First-principles data

crystal	symmetry	system	theory	remark	average defect scattering rate of 2 THz phonons from the force-constant difference alone [ns⁻¹]	average defect scattering rate of 3 THz phonons from the force-constant difference alone [ns⁻¹]	average defect scattering rate of 4 THz phonons from the force-constant difference alone [ns⁻¹]	average defect scattering rate of 6 THz phonons from the force-constant difference alone [ns⁻¹]	average defect scattering rate of 8 THz phonons from the force-constant difference alone [ns⁻¹]	average defect scattering rate of 12 THz phonons from the force-constant difference alone [ns⁻¹]
4H-SiC	P63mc	point defect Be_C, 4H structure, k site of the C sublattice, defect charge -2, 1e20 defects per cm³, phonon-carrier scattering excluded	HSE06 (partly with r2SCAN force constants) + T-matrix and Boltzmann transport	the same calculation in r2SCAN missed its lab check on dopants that give free carriers; the defect's scattering is probably a little low; the change in the bonds probably reaches beyond the atoms calculated	0.15	0.78	2.7	23	140	110